| Crystal | System | Functional | Remark | Initial-state Zn 1s binding-energy shift (relative to its element's mean in the defect-free film) [eV] | Initial-state Zn 1s binding-energy shift (relative to the same atom without the defect) [eV] |
|---|---|---|---|---|---|
| amorphous InGaZnO4 generated with a cooling rate of 3 K/ps | Zn atom (bonded to 4 O; 2.72 Å from the defect) at interstitial H (charge -1; as H on metal; nearest metals Zn at 1.6 Å, Zn at 1.9 Å, In at 2.5 Å, Zn at 2.7 Å and In at 2.8 Å) | r2SCAN meta-GGA | not checked against measurements; a learned potential made the glass; usually not the lowest form at this charge; includes a lasting rearrangement of the glass; without the cell's charged background, about 0.2 eV higher per unit of positive charge; with the core hole its sign may differ | -0.18 | 0.06 |
| amorphous indium gallium zinc oxide with an atomic ratio of In:Ga:Zn = 1:3:6 | Zn atom (bonded to 4 O; 3.54 Å from the defect) at interstitial H (charge -1; as H on metal; nearest metals Zn at 1.7 Å, In at 1.8 Å, In at 2.7 Å, Zn at 3.3 Å and In at 3.4 Å) | r2SCAN meta-GGA | not checked against measurements; a learned potential made the glass; usually not the lowest form at this charge; without the cell's charged background, about 0.2 eV higher per unit of positive charge; with the core hole its sign may differ | -0.21 | 0.05 |
| amorphous indium gallium zinc oxide with an atomic ratio of In:Ga:Zn = 5:1:6 | Zn atom (bonded to 4 O; 3.42 Å from the defect) at an O vacancy holding one H (charge +1; as H on metal; the missing O was bonded to 2 In and 2 Zn; nearest metals Zn at 2.2 Å, In at 2.2 Å, Zn at 2.6 Å, Zn at 2.6 Å and In at 2.7 Å) | r2SCAN meta-GGA | not checked against measurements; a learned potential made the glass; without the cell's charged background, about 0.2 eV higher per unit of positive charge; with the core hole its sign may differ | -0.11 | 0.06 |
| amorphous indium gallium zinc oxide with an atomic ratio of In:Ga:Zn = 1:1:2 | Zn atom (with a share of the trapped electrons; neighbours O at 2.01, 2.15 and 2.22 Å; nearest metal Ga at 2.45 Å; 1.81 Å from the defect) at an O vacancy (charge 0; the missing O was bonded to 1 In, 1 Ga and 2 Zn; nearest metals Zn at 1.8 Å, Ga at 2.1 Å, In at 2.5 Å, Zn at 2.6 Å and Zn at 2.9 Å) | r2SCAN meta-GGA | not checked against measurements; a learned potential made the glass; with the core hole its sign may differ | 0.84 | 1.03 |
| indium zinc oxide (amorphous, 1 In per 3 Zn) | Zn atom (bonded to 4 O; 3.25 Å from the defect) at interstitial H (charge -1; as H on metal; nearest metals Zn at 1.7 Å, In at 1.9 Å, Zn at 2.6 Å, Zn at 2.8 Å and Zn at 3.2 Å) | r2SCAN meta-GGA | not checked against measurements; a learned potential made the glass; usually not the lowest form at this charge; without the cell's charged background, about 0.2 eV higher per unit of positive charge; with the core hole its sign may differ | 0.00 | 0.03 |
| amorphous indium gallium zinc oxide with an atomic ratio of In:Ga:Zn = 2:1:2 | Zn atom (bonded to 5 O; 2.66 Å from the defect) at interstitial H (charge -1; as a hydroxyl; nearest metals Ga at 2.3 Å, In at 2.4 Å, Zn at 2.7 Å, In at 2.7 Å and Zn at 2.8 Å) | r2SCAN meta-GGA | not checked against measurements; a learned potential made the glass; it may ionize in a larger cell; metals trap two of the electrons, and in HSE06 such forms are almost never as stable as charge +1; without the cell's charged background, about 0.2 eV higher per unit of positive charge; with the core hole its sign may differ | -0.03 | 0.13 |
| amorphous indium gallium zinc oxide with an atomic ratio of In:Ga:Zn = 1:1:4 | Zn atom (bonded to 3 O and 1 H; to 4 O without the defect; 1.71 Å from the defect) at an O vacancy holding two H (charge 0; as two H on metals; the missing O was bonded to 1 In and 3 Zn; nearest metals Zn at 1.9 Å, Zn at 2.1 Å, Zn at 2.3 Å, In at 2.6 Å and Zn at 3.1 Å) | r2SCAN meta-GGA | not checked against measurements; a learned potential made the glass; with the core hole its sign may differ | 0.41 | 0.57 |
| amorphous indium gallium zinc oxide with an atomic ratio of In:Ga:Zn = 1:3:2 | Zn atom (bonded to 4 O and 1 H; to 5 O without the defect; 2.07 Å from the defect) at an O vacancy holding one H (charge +1; as H on metal; the missing O was bonded to 1 Ga and 3 Zn; nearest metals Ga at 1.7 Å, Zn at 2.1 Å, Zn at 2.1 Å, Zn at 2.3 Å and Ga at 3.0 Å) | r2SCAN meta-GGA | not checked against measurements; a learned potential made the glass; without the cell's charged background, about 0.2 eV higher per unit of positive charge; with the core hole its sign may differ | 0.16 | 0.68 |